Simulation summary

- CaVO(PO4) [#15]: r²SCAN+U B_0 122 GPa